optB88-vdW on rev-vdW-DF2 geometries run on adsorbate-free Al(111) surface, ordered monolayer of the phosphonic acid C12H11O3P (R-PO(OH)2 → RPO3H* + ½ H2, R = biphenyl-4-yl), 3.63 × 10¹⁴ molecules/cm², 1 per cell (remark: not checked against measurements; noisy by about 0.05 eV) finished: work function of the surface without the monolayer = 4.23 eV
rev-vdW-DF2 run on adsorbate-free Ir(111) surface, ordered monolayer of the phosphonic acid C11H25O4P (R-PO(OH)2 → RPO3H* + ½ H2, R = 11-hydroxyundecyl), 4.49 × 10¹⁴ molecules/cm², 2 per cell (remark: not checked against measurements) finished: work function of the surface without the monolayer = 5.78 eV
BEEF-vdW on rev-vdW-DF2 geometries run on adsorbate-free Ta(110) surface, ordered monolayer of the carboxylic acid C7HF5O2 (R-COOH → RCOO* + ½ H2, R = pentafluorophenyl), 3.72 × 10¹⁴ molecules/cm², 2 per cell (remark: not checked against measurements) finished: work function of the surface without the monolayer = 5.01 eV
optB88-vdW on rev-vdW-DF2 geometries run on clean RuAl(110) surface, ordered monolayer of the carboxylic acid C3H6O2 (R-COOH → RCOO* + ½ H2, R = ethyl), 5.32 × 10¹⁴ molecules/cm², 2 per cell (remark: not checked against measurements; r2SCAN+rVV10's magnetism here may be an artefact; noisy by about 0.05 eV) finished: work function of the surface without the monolayer = 4.92 eV